Computed values

## orthorhombic BeAl2O4 (Pnma, #62)
DFT-r2SCAN results
density: 3.71 g/cm³
energy above competing phases: -16 meV/atom
cohesive energy: 6.42 eV/atom
measured: density 3.6997 g/cm³ (chrysoberyl, orthorhombic, X-ray)

## orthorhombic CuCl2 (Pnnm, #58)
r2SCAN+rVV10 results
density: 3.54 g/cm³
cohesive energy: 3.05 eV/atom
measured: CuCl2 (C2/m): cohesive energy 2.85 eV per atom (heats of formation); CuCl2 (phase not stated): density 3.4 g/cm³ (monoclinic)

## (C2N2)(Cl2) (R-3m)
r2SCAN+D4 results
density: 1.75 g/cm³
energy above competing phases: 555 meV/atom

## monoclinic double perovskite Sr2LuTaO6
DFT-r2SCAN results
density: 7.56 g/cm³
energy above competing phases: -59 meV/atom
cohesive energy: 6.77 eV/atom

## orthorhombic RaSrI3 (Cmc21, #36)
DFT-HSE06 results
computed least direct gap: 0.98 eV

## hexagonal Li3BiSe3 (P63, #173)
DFT-PBE results
computed least direct gap: 2.55 eV

## trigonal Li4Fe3F12 (P312, #149)
r2SCAN+U results
remark: the magnetic order is undecided
largest atomic moment: 4.08 μB
magnetisation: 0.00 T
lead of parallel spins over the best other order: -32 meV per magnetic atom

## orthorhombic RbKNiP2 (Cmcm, #63)
DFT-r2SCAN results
energy of formation: -0.6 eV/atom

## LuSc3Mn4Si4 (Pm)
DFT-r2SCAN results
net moment: 0.0 μB/atom

## monoclinic NaV2F6 (P2/c, #13)
r2SCAN+U results
density: 3.38 g/cm³
energy above competing phases: 21 meV/atom
states at Fermi level: 0.17 per eV per atom

## tetragonal K2MgV2O7 (P42/mnm, #136)
DFT-r2SCAN results
energy of formation: -2.6 eV/atom

## Mo2Ni3Si (P63/mmc)
DFT-PBE results
volume: 12 Å³/atom

## alpha-ZrSi
DFT-r2SCAN results
density: 5.61 g/cm³
energy above competing phases: -102 meV/atom
cohesive energy: 6.16 eV/atom
states at Fermi level: 0.22 per eV per atom
measured: density 5.65 g/cm³ (FeB type, x-ray)

## tetragonal CsNa2AuTe2 (I4/mmm, #139)
DFT-r2SCAN results
energy of formation: -1.0 eV/atom

## Li3CrSb2 (I-42d)
DFT-PBE results
density: 3.95 g/cm³
energy above competing phases: 155 meV/atom
cohesive energy: 2.67 eV/atom
states at Fermi level: 0.34 per eV per atom

## tetragonal Y5Pd2Sb (I4/mcm, #140)
DFT-r2SCAN results
net moment: 0.0 μB/atom